Task: estimate the non-spin-polarized r²SCAN+rVV10//rev-vdW-DF2 result for the reaction CHNC* → CH* + CN* on Rh(111) (remark: the same calculation in rev-vdW-DF2 missed its lab check; these minima needn't be the lowest).
Answer: forward barrier height from the neighboring reactant-side minimum to the saddle point 0.584 eV and reverse reaction barrier, E$_b$,rev, from the minimum reached by downhill relaxation from the TS to the product side 1.378 eV

Q: What does non-spin-polarized r²SCAN+rVV10//rev-vdW-DF2 give for the decomposition of surface-bound CH$_3$CHCHC to surface-bound CH$_3$CCHC and hydrogen adatom on Ru(10$\bar{1}$1) (remark: the same calculation in rev-vdW-DF2 missed its lab check; these minima needn't be the lowest)?
A: The forward barrier height from the neighboring reactant-side minimum to the saddle point is 0.297 eV and the reverse reaction barrier, E$_b$,rev, from the minimum reached by downhill relaxation from the TS to the product side is 0.639 eV.

Q: What does non-spin-polarized r²SCAN+rVV10//rev-vdW-DF2 in VASP give for the dissociation of adsorbed SiO into adsorbed O and Si on Ir(211) (remark: the same calculation in rev-vdW-DF2 missed its lab check; these minima needn't be the lowest)?
A: The forward barrier height from the neighboring reactant-side minimum to the saddle point is 1.152 eV and the reverse reaction barrier, E$_b$,rev, from the minimum reached by downhill relaxation from the TS to the product side is 0.389 eV.

Q: What does non-spin-polarized r²SCAN+rVV10//rev-vdW-DF2 in VASP give for the elementary step CH$_3$C(CH)CH$_2$* + * → CH$_3$CCH* + CH$_2$* on Cu(111) (remark: the same calculation in rev-vdW-DF2 missed its lab check; these minima needn't be the lowest)?
A: The forward barrier height from the neighboring reactant-side minimum to the saddle point is 1.522 eV and the reverse reaction barrier, E$_b$,rev, from the minimum reached by downhill relaxation from the TS to the product side is 0.242 eV.

Task: estimate the non-spin-polarized r²SCAN+rVV10//rev-vdW-DF2 in VASP result for the dissociation of adsorbed SiF into adsorbed F and Si on Mo(110) (remark: the same calculation in rev-vdW-DF2 missed its lab check; these minima needn't be the lowest).
Answer: forward barrier height from the neighboring reactant-side minimum to the saddle point 1.188 eV and reverse reaction barrier, E$_b$,rev, from the minimum reached by downhill relaxation from the TS to the product side 1.029 eV